Computed values

According to HSE03, LiAg4Zn4 (space group I4/mmm) has a volume per atom of 15.9 Å³ per atom.
According to PBEsol, Hf10Zn4AlGa (space group Cmmm) (remark: doubtful: it relaxed to a cell whose proportions differ from the given one's by over 8%) has a volume per atom of 18.4 Å³ per atom.
According to rev-vdW-DF2, ZnSnSCl2 (space group Cmcm) has a volume per atom of 22.4 Å³ per atom.
At the r2SCAN level, Zr4InGeN2 (space group P-6m2) shows a volume per atom of 16.7 Å³ per atom.
At the PBEsol+D3(BJ) level, ordered Cs0.5K0.5S (space group Imm2) shows a volume per atom of 34.4 Å³ per atom.
According to PBEsol, Au8CdInSb6 (space group Immm) has a volume per atom of 22.3 Å³ per atom.
At the PBEsol level, CsKTi2O12I2 (space group C2) shows a volume per atom of 16.5 Å³ per atom.
At the r2SCAN level, Ta8Nb3 (space group C2/m) shows a volume per atom of 18.0 Å³ per atom.
At the SevenNet-l3i5 (machine-learned potential) level, Pt2Co4NiAl7 (space group Pm) shows a volume per atom of 12.6 Å³ per atom.
At the PBEsol level, GaAl4InP3Sb3 (space group Pm) shows a volume per atom of 25.2 Å³ per atom.
According to PET-OMat-S (machine-learned potential), U2Ir2In (space group P4/mbm) has a volume per atom of 20.9 Å³ per atom.
According to SOGGA, K2TiBrCl5 (space group I4mm) has a volume per atom of 26.2 Å³ per atom.